First-principles data

Crystal  Space group  Case  Theory  Remark  Enthalpy of formation [eV/atom]  experiment
PtCoAl2  P4/mmm, #123  -  DFT (PBE)  -  -0.77  -
Y3In4N7  C2/m, #12  -  DFT (PBE)  doubtful: it includes the strain energy of another functional's geometry  -0.60  -
Ga2Al2GeO8  C2/m, #12  -  DFT (PBE)  doubtful: it includes the strain energy of another functional's geometry  -2.18  -
ordered HgSnSe0.5Te1.5  P4/mmm, #123  -  MACE-MPA-0 (machine-learned potential)  -  -0.20  -
RuRhPtNi  Pmmm, #47  -  DFT (PBEsol)  -  0.08  -
Li2CdZnF6  R3  -  vdW-DF2  -  -3.02  -
ordered In0.5Ga1.5BSb3  P3m1, #156  -  DFT (PBEsol)  -  0.24  -
Ta3AlC4  Cmmm, #65  -  DFT (PBEsol)  -  -0.43  -
Rb3Ag3Bi2  P-6m2, #187  -  DFT-LDA  -  0.17  -
Cs2NaI3  P-3m1  -  PET-MAD-S 1.6 (machine-learned potential)  -  -1.77  -
LiPt2Sn  Fm-3m, #225  -  DFT-LDA  -  -0.55  -
HfCoGa5  P4/mmm, #123  -  DFT (PBEsol)  doubtful: it includes the strain energy of another functional's geometry  -0.40  -
Ca4Se3Te  Cm  -  DFT (PBE)  -  -1.69  -
ordered ReS1.5Se0.5  P3m1, #156  -  PBE+D3(BJ)  -  -0.31  -
Ta5NbN6  P-6, #174  -  PET-OMAD-S (machine-learned potential)  -  -1.32  -
germanium(II) sulfide  F-43m, #216  -  r2SCAN meta-GGA  doubtful: it includes the strain energy of another functional's geometry  0.15  GeS (Pnma): formation enthalpy -69 kJ/mol (298 K)
Zr2Ti2CoPt  C2/m  -  PET-OMat-S (machine-learned potential)  -  -0.55  -
NbSiC2  P3m1, #156  P3m1 ordering, 12% unlike pairs  DFT (PBEsol)  -  -0.02  -
FeNi3S8  R-3, #148  -  PET-OMat-S (machine-learned potential)  -  -0.31  -
HgVAl4Se8  F-43m  -  DFT (PBEsol)  -  -0.64  -
CdZn5S5Se  P3m1, #156  -  MACE-MPA-0 (machine-learned potential)  -  -0.75  -
Fe2PtPd  P4/mmm, #123  FM spin arrangement  DFT (PBE)  -  -0.15  -
ordered Sn0.5Ge0.5  P6_3/mmc, #194  -  DFT (PBEsol)  -  0.14  -
BiNbO4  Cmmm  -  DFT (PBEsol)  -  -2.02  -